Calculated properties

Task: estimate the r²SCAN result for iridium ditelluride (P$\bar{1}$).
Answer: crystallographic density D$_{x}$ 9.75 g/cm³, energy relative to the most stable decomposition products 35 meV/atom, energy of cohesion 4.20 eV/atom and total DOS at the Fermi energy 0.24 per eV per atom
Experimentally, IrTe2 (P-3m1) has a density of 10.3 g/cm³ (X-ray density).

Q: What does LDA give for Ba$_{3}$AlSnF$_{5}$ (R3m)?
A: The crystallographic density D$_{x}$ is 5.22 g/cm³.

Task: estimate the r²SCAN result for La$_{3}$Rh$_{4}$As$_{4}$ (Pmmm).
Answer: crystallographic density D$_{x}$ 8.39 g/cm³, energy of cohesion 5.29 eV/atom and total DOS at the Fermi energy 0.289 per eV per atom

Q: What does r²SCAN give for lithium zinc vanadate (R3)?
A: The crystallographic density D$_{x}$ is 3.43 g/cm³, the energy relative to the most stable decomposition products is -20 meV/atom and the energy of cohesion is 5.05 eV/atom.
Experiment gives LiZnVO4 (spinel, Fd-3m) a density of 4.34 g/cm³ (high-pressure spinel form, X-ray density).

Q: What does GGA-PBEsol give for Rh$_{2}$Cu (P$\bar{3}$m1)?
A: The crystallographic density D$_{x}$ is 11.54 g/cm³ and the total DOS at the Fermi energy is 0.95 per eV per atom.

Task: estimate the r²SCAN result for TmRhAl (Pnma).
Answer: crystallographic density D$_{x}$ 9.00 g/cm³, energy relative to the most stable decomposition products -47 meV/atom and total DOS at the Fermi energy 0.53 per eV per atom

Task: estimate the r²SCAN+rVV10 result for UTaO$_{5}$F (P$\bar{1}$).
Answer: crystallographic density D$_{x}$ 7.44 g/cm³ and energy of cohesion 6.92 eV/atom

Q: What does r²SCAN give for Rb$_{4}$ZrO$_{4}$ (P$\bar{4}$2$_{1}$c)?
A: The crystallographic density D$_{x}$ is 4.11 g/cm³, the energy relative to the most stable decomposition products is 32 meV/atom and the energy of cohesion is 4.39 eV/atom.

Task: estimate the r²SCAN result for W$_{2}$Os$_{2}$Pt (Cmcm).
Answer: crystallographic density D$_{x}$ 21.00 g/cm³, energy of cohesion 7.69 eV/atom and total DOS at the Fermi energy 0.494 per eV per atom

Task: estimate the r²SCAN result for YNiSi (Pnma).
Answer: crystallographic density D$_{x}$ 5.73 g/cm³, energy relative to the most stable decomposition products 9 meV/atom, energy of cohesion 5.31 eV/atom and total DOS at the Fermi energy 0.55 per eV per atom

Q: What does GGA-PBE give for Pd3AuGa4 (R3)?
A: The crystallographic density D$_{x}$ is 10.47 g/cm³, the energy relative to the most stable decomposition products is 13 meV/atom, the energy of cohesion is 3.62 eV/atom and the total DOS at the Fermi energy is 0.19 per eV per atom.

Task: estimate the r²SCAN result for brannerite-type magnesium metavanadate.
Answer: crystallographic density D$_{x}$ 3.65 g/cm³ and energy of cohesion 5.78 eV/atom